Formula  Space group  Case  Functional  Remark  Result
amorphous InGaZnO4 (cooled at 270 K/ps)  -  Ga atom (bonded to 4 O; 3.24 Å from the defect) at an O vacancy (charge 0; the missing O was bonded to 2 In and 1 Zn; nearest metals Zn at 1.7 Å, In at 1.8 Å, In at 2.3 Å, Ga at 3.2 Å and Ga at 3.2 Å)  r²SCAN  such values missed their lab check; a learned potential made the glass  ⁷¹Ga quadrupolar coupling constant C_Q 21.7 MHz; quadrupolar asymmetry 0.82
loss of one H atom from adsorbed CH<sub>3</sub>CHO to the Mo(110) surface, leaving CH<sub>3</sub>CO* and H*  -  -  optB88-vdW//rev-vdW-DF2  the same calculation in rev-vdW-DF2 missed its lab check  barrier height from the adsorbed reactant to the transition state 0.32 eV; apparent activation energy relative to the gas-phase reactant -1.78 eV
RuAl(110) surface carrying 1.0 Cl atoms per nm² on its terrace  -  etch step *Al + *Cl → AlCl(g) (the Al is an adatom, and takes Cl from the terrace), 1.00 nm² cell  rev-vdW-DF2//r2SCAN+rVV10  not checked against measurements; its electronic state is in doubt; r2SCAN+rVV10's magnetism here may be an artefact  energy change of reaction through to fully separated products 2.76 eV; reaction energy with the adsorbed products as the final state -0.23 eV; E<sub>des</sub> of the gaseous product 2.99 eV
Ti  P6<sub>3</sub>/mmc  substitutional Rh solute on the Ti site at the (0001) deformation fault (I2)  PBEsol on r2SCAN geometries  not checked against measurements  E<sub>seg</sub> at the site nearest the fault plane, negative for binding -0.063 eV; ΔE<sub>seg</sub> (most favorable site near the fault, negative = segregation favored) -0.201 eV
a-SiO<sub>2</sub> with an OH site density of 4.1 sites/nm²  -  reaction O-[C5H13O2Si]* + Hf(OtBu)4 → O-Hf(OtBu)3* + [C5H13O2Si]OtBu (Hf(OtBu)4 = tetrakis(tert-butoxo)hafnium) at a full inhibitor layer of trimethoxy(propyl)silane (bound by Si(nPr)(OMe)3 + H* → SiC5H13O2* + CH4O; 2.8 per nm²), less one molecule per cell,, 1.45 nm² cell, gas at 10 Pa  transition-state theory on ωB97M-V//r2SCAN+rVV10  not checked against measurements; an unconfirmed saddle; crowded by its periodic images; one patch of a glass that a learned potential made; the separated products may be too high; the slab has a lower form; with estimated vibrations  log₁₀ of the net reaction rate per surface site (s⁻¹) at 150 °C, side reactions ignored -20.8; log₁₀ of the net reaction rate per surface site (s⁻¹) at 250 °C, side reactions ignored -18.5; log₁₀ of the net reaction rate per surface site (s⁻¹) at 350 °C, side reactions ignored -17.0
thermal ALD of Ru on Ru(0001) from RuOF4, then CH3CH2I, then H2  -  doses: 10 Pa for 2 s then 100 Pa for 10 s then 100 Pa for 10 s, with 5 s purges  a mean-field microkinetic model on rev-vdW-DF2 (worse than guessing on published processes)  this model missed its lab check; no growth of Ru; that may be false, as this functional puts deposition too far uphill; not yet steady  net GPC (Ru, 300 °C) 0.043 atoms/nm²
ferroelectric orthorhombic O<sub>2</sub>Zr  -  interstitial argon (Ar<sub>i</sub>)  r2SCAN with HSE06 band edges  the carriers may be the host's own; a lower state may be missing; an unsure finite-size correction; a charge may not be stable; the host's gap may be too narrow; the carriers probably lie mostly on the host's atoms; the guest may have taken a host atom's site  ε(3+/4+) − E<sub>v</sub> 0.42 eV; E<sub>c</sub> − ε(3+/4+) 5.07 eV
gas-phase dissociative electron attachment e⁻ + InCl2(NEt2) → InCl2 + NEt2⁻  -  -  r2SCAN-D4//ωB97X-D3(BJ)  not checked against measurements  reaction threshold energy from thermochemistry at 0 K 1.49 eV
regular Hf-O bonding site near the all-amorphous interface of HfO<sub>2</sub> on InGa<sub>3</sub>Zn<sub>2</sub>O<sub>8</sub>  -  1.6 Å into the amorphous HfO2 from interface 2, total charge 0, reaction: Hf-O + H2 → Hf-H + H-O  r2SCAN + transition-state theory with a kT/h prefactor  one path at one site in one model; not checked against measurements  log10 k<sub>f</sub> (k<sub>f</sub> in s⁻¹, ZPE-corrected) at 125 °C 2.1; log10 k<sub>f</sub> (k<sub>f</sub> in s⁻¹, ZPE-corrected) at 400 °C 6.7; log10 of the backward rate constant in s⁻¹, including ZPE correction, at 125 °C 10.4; log10 of the backward rate constant in s⁻¹, including ZPE correction, at 400 °C 11.6
initially clean monoclinic HfO<sub>2</sub>(-111) with 6.9 HBr per nm² adsorbed  -  reaction HBr(g) → HBr(surface, split or whole), 1.31 nm² cell  RPBE//r2SCAN+rVV10  not checked against measurements; a rebuilt layer, which a real surface needn't reach  mean differential reaction energy over the range from zero to this coverage -0.59 eV; average reaction energy from 5.3 per nm² to this coverage -0.08 eV
bixbyite In2O3  Ia-3  interstitial As, in the lowest form on its migration path  r²SCAN  a rival form or path lies close; not checked against measurements  lowest diagonal component of the elastic dipole tensor in its principal axes, for charge state +3 and a Fermi level at the valence band edge (positive if it swells the crystal) 16.7 eV; elastic dipole P<sub>mid</sub> (intermediate eigenvalue, positive for outward expansion of the crystal), charge +3, E<sub>F</sub> = VBM 16.7 eV; largest principal value of the elastic dipole tensor in charge state +3 with the Fermi level at the VBM (positive for lattice expansion) 28.4 eV
anosovite-type N<sub>5</sub>Ta<sub>3</sub>  -  interstitial boron (B<sub>i</sub>)  DD-RSH-CAM + a hydrogenic model with r2SCAN's band mass  a lower state may be missing; this method missed its lab check  ε(2+/3+) − E<sub>v</sub> 2.27 eV; E<sub>c</sub> − ε(2+/3+) 0.03 eV; ε(+/2+) − E<sub>v</sub> 2.29 eV; E<sub>c</sub> − ε(+/2+) 0.01 eV; ε(0/+) − E<sub>v</sub> 2.30 eV; E<sub>c</sub> − ε(0/+) 0.00 eV
Hf(NMe2)4 adsorbed on bare RuO2(110)  -  coverage 0.85 per nm², intact  r2SCAN+rVV10  partly dissociated, with a bond stretched by over 18%; the slab's magnetism is unchecked; the slab's magnetism is probably much exaggerated; at best metastable, as a reacted form is lower in r2SCAN+rVV10  substrate deformation energy E<sub>def</sub>,sub 1.60 eV; deformation energy of the adsorbate 5.13 eV; adsorbate-surface interaction energy E<sub>int</sub> at the adsorbed geometry -11.50 eV; ΔE<sub>c</sub>,nl on adsorption (nonlocal dispersion term) -1.38 eV
hydroxylated (0001) surface of hexagonal La<sub>2</sub>O<sub>3</sub> with 10.0 OH groups per nm²  -  reaction aniline → NHPh* + H* (by N-H scission), 1.20 nm² cell, gas at 10 Pa  transition-state theory on r2SCAN+rVV10  this method missed its lab check on sticking probabilities; includes a rearrangement of the surface; the product can fall back, so it assumes a further step that takes 1 s; the product is barely a minimum; the slab has a lower form; the surface has many forms, and lower ones may exist; with estimated vibrations  log₁₀ of the net reaction rate per surface site (s⁻¹) at 150 °C, side reactions ignored -4.8; log₁₀ of the net reaction rate per surface site (s⁻¹) at 250 °C, side reactions ignored -6.5; log₁₀ of the net reaction rate per surface site (s⁻¹) at 350 °C, side reactions ignored -7.7; log₁₀ of the net reaction rate per surface site (s⁻¹) at 450 °C, side reactions ignored -8.6
gaseous RhFCl  -  name: chlorofluororhodium  ωB97M-V//ωB97X-D3(BJ)  -  rhodium 4d content of the orbital vacated by vertical electron removal 100 %; root-mean-square orbital radius r<sub>rms</sub> of the electron removed by vertical ionization 0.9 angstrom
single adatom of Mo on Ta(110) with one quarter of its top-layer sites taken by Au  -  -  transition-state theory on RPBE with r2SCAN+rVV10's prefactor  not checked against measurements; the added element's arrangement is assumed  jump rate per path along the easiest diffusion direction at 25 °C 8.7e-09 s⁻¹; jump rate per path along the easiest diffusion direction at 100 °C 0.00014 s⁻¹; jump rate per path along the easiest diffusion direction at 250 °C 8.1 s⁻¹; jump rate per path along the easiest diffusion direction at 400 °C 3600 s⁻¹
wurtzite AlN  P63mc  interstitial Al, charge +1, atom: Al with 3 N at 1.82 to 1.91 Å and 6 Al at 2.36 to 2.49 Å, part of the defect  HSE06 ΔSCF on r2SCAN geometries  such values missed their lab check, which had only other elements  change in aluminum 2p binding energy from its perfect-crystal value -0.61 eV
monoclinic (P21/c) Hf0.5Zr0.5O2 with In on 12.5% of the cation sites and compensating vacancies on 3.12% of the O sites  -  stress-free, one quasi-random Hf14Zr14In4O62 cell  r2SCAN+rVV10  not checked against measurements  energy referenced to the polar Pca21 structure -30.8 meV per formula unit
gas-phase ion-pair formation e⁻ + Mo(NtBu)2(OH) → Mo(NtBu)(OH)⁻ + NtBu⁺ (rearranged) + e⁻  -  -  B2GP-PLYP-D3(BJ)//ωB97X-D3(BJ)  not checked against measurements; spin-contaminated  reaction threshold energy from thermochemistry at 0 K 9.98 eV
sapphire (Al<sub>2</sub>O<sub>3</sub>)  -  substitutional tin on the aluminum site (SnAl), charge -1, no free-carrier scattering, 1e20 defects/cm³, averaged over directions  r2SCAN + T-matrix and Boltzmann transport  this method missed its lab check on dopants that give free carriers; the defect's scattering is probably a little low; may not be converged in the phonon mesh  lattice thermal conductivity (T = 300 K, boundary mean free path Λ<sub>b</sub> = 20 nm) 10.3 W/(m K); lattice thermal conductivity (T = 300 K, boundary mean free path Λ<sub>b</sub> = 100 nm) 15.5 W/(m K); lattice thermal conductivity (T = 300 K, boundary mean free path Λ<sub>b</sub> = 1000 nm) 21.8 W/(m K)
amorphous In-Ga-Zn oxide (In:Ga:Zn = 2:3:1)  -  H atom (neighbours Zn at 1.75 Å (which has 4 O), Ga at 2.19 Å (4 O); nearest O at 2.02 and 2.40 Å) at interstitial H (charge 0; as H on metal; nearest metals Zn at 1.8 Å, Ga at 2.2 Å, In at 2.5 Å, Ga at 3.2 Å and Ga at 3.4 Å)  LAK on r2SCAN geometries  a learned potential made the glass; the structure isn't a minimum in HSE06; this form is never the stable one in HSE06  s-projected atomic spin population (PAW sphere) 0.198 electrons
bare NiSi (010) substrate (Pnma axes, b < a, c)  -  C atom (in C5H5Mg; bonded to H, 2 C and Mg; one of 5 alike) of reacted MgCp2 (split into C5H5Mg (on Ni) and C5H5 (on Ni and Si)), coverage 0.89 per nm²  r2SCAN ΔSCF on r2SCAN+rVV10 geometries  its lab check passed, but had no case like this; the thin slab distorts; the surface is metastable, as it has a lower form; other products may be lower; a charge-transfer final state, so the main line may lie higher  binding energy E<sub>b</sub> of the carbon 1s level with respect to the Fermi energy after calibration to one experimental line 284.45 eV
zinc-blende GaP  F-43m  interstitial nitrogen (N<sub>i</sub>)  DD-RSH-CAM  a lower state may be missing; this method missed its lab check  ε(0/+) − E<sub>v</sub> 0.51 eV; E<sub>c</sub> − ε(0/+) 1.80 eV; ε(-/0) − E<sub>v</sub> 1.54 eV; E<sub>c</sub> − ε(-/0) 0.77 eV
N on O's site in amorphous Ga-Zn oxide (Ga:Zn = 1:2)  -  at an O site originally bonded to Ga at 1.89 Å, Zn at 1.96 Å, Zn at 2.01 Å, Zn at 2.02 Å, Fermi level at the conduction band minimum, against ½N2 and ½O2  r²SCAN  a learned potential made the glass; not checked against measurements, and a related check on crystals missed; one site in one model  formation energy in charge state +1 5.25 eV; formation energy in charge state -1 4.06 eV
diamond cubic Si  -  interstitial niobium (Nb<sub>i</sub>), in its lowest form at each charge  r²SCAN  the spin is unsure  lowest diagonal component of the elastic dipole tensor in its principal axes, for charge state +1 and a Fermi level at the valence band edge (positive if it swells the crystal) 5.8 eV; elastic dipole P<sub>mid</sub> (intermediate eigenvalue, positive for outward expansion of the crystal), charge +1, E<sub>F</sub> = VBM 5.8 eV; largest principal value of the elastic dipole tensor in charge state +1 with the Fermi level at the VBM (positive for lattice expansion) 6.1 eV
clean Cu(111)  -  reaction [C6H3N3]H* + RuO4 → [C6H3N3]ORuO2(OH)* at a full inhibitor layer of benzotriazole (bound by benzotriazole → C6H4N3* + ½ H2; 4.7 per nm²), 1.48 nm² cell  r2SCAN+rVV10  not checked against measurements; from a constrained structure, not a true saddle  ΔE‡ relative to the separated reactants 0.08 eV
an adlayer of atomic H on Al/Sc-terminated Al3Sc(111)  -  1.16 nm² cell  optB88-vdW//rev-vdW-DF2  not checked against measurements; the surface itself rearranges; at best metastable in rev-vdW-DF2  integral formation energy per adsorbate at 20.7 nm⁻², referred to gaseous H<sub>2</sub> -0.08 eV
a shorted capacitor of tetragonal (P4mm) BaTiO3 (001) between SrO-ended SrRuO3(001) electrodes  -  21 cation planes thick, ending in TiO2, cubic perovskite SrRuO3 strained to fit the film, abrupt single-domain model, planes counted from the interface that the polarization points away from  r2SCAN+rVV10  not checked against measurements  out-of-plane polar cation–anion displacement in cation layer 7 0.10 angstrom; out-of-plane polar cation–anion displacement in cation layer 8 0.08 angstrom; out-of-plane polar cation–anion displacement in cation layer 9 0.10 angstrom; out-of-plane polar cation–anion displacement in cation layer 10 0.08 angstrom; out-of-plane polar cation–anion displacement in cation layer 11 0.10 angstrom; out-of-plane polar cation–anion displacement in cation layer 12 0.08 angstrom
surface reaction Si<sub>3</sub>H<sub>8</sub>_ads + Cl_ads → SiH<sub>3</sub>SiH<sub>2</sub>SiH<sub>2</sub>_ads + HCl_ads on Si-terminated TaSi<sub>2</sub>(10-12)  -  -  rev-vdW-DF2  not checked against measurements  reaction energy with each species adsorbed separately 0.46 eV
clean W(110)  -  reaction AlMe2(OiPr) → AlMe(OiPr)* + Me* (AlMe2(OiPr) = isopropoxodimethylaluminium) at a full inhibitor layer of (dimethylamino)trimethylsilane (bound by SiMe3(NMe2) → SiC5H14N* + ½ H2; 2.0 per nm²), 1.48 nm² cell, gas at 10 Pa  transition-state theory on r2SCAN+rVV10  not checked against measurements; from a constrained structure, not a true saddle; the top may be a constrained point on the way into the layer; with estimated vibrations  Arrhenius activation energy of the surface reaction starting from the adsorbed state at 250 °C 0.60 eV; log10 of the pre-exponential factor for the reaction from the adsorbed state in s⁻¹ at 250 °C 12.1; log10 of the first-order rate constant for reaction of the adsorbed species, in s⁻¹, at 250 °C 6.3; base-10 logarithm of the reverse rate coefficient in s⁻¹ at 250 °C -1.1; log10 of the forward turnover frequency in s⁻¹ at 250 °C, neglecting the reverse reaction -2.4
clean Rh(111)  -  reaction Si2H6 → SiH3* + SiH3* (dissociative adsorption), 0.99 nm² cell  r2SCAN+rVV10  other bonds change too; r2SCAN+rVV10's magnetism here may be an artefact  ZPE correction to the reaction energy, separated reactants → product -0.18 eV
amorphous multicomponent oxide with In, Ga and Zn cations in a mole ratio of 4:2:3  -  O atom (neighbours Ga at 1.80 Å (which has 3 O), Zn at 1.97 Å (4 O), In at 2.05 Å (5 O); 2.92 Å from the defect) at an O vacancy (charge +1; the missing O was bonded to 1 In, 1 Ga and 2 Zn; nearest metals Ga at 1.7 Å, Zn at 2.1 Å, Zn at 2.2 Å, In at 2.4 Å and Zn at 3.5 Å)  r²SCAN  not checked against measurements; a learned potential made the glass; this form is never the stable one in HSE06  oxygen-17 isotropic hyperfine coupling (HFC) -44.3 MHz; ¹⁷O HFC tensor principal value of least magnitude -34.6 MHz; principal ¹⁷O HFCC (middle in magnitude) -34.9 MHz; principal value of A(¹⁷O) with the largest magnitude -63.4 MHz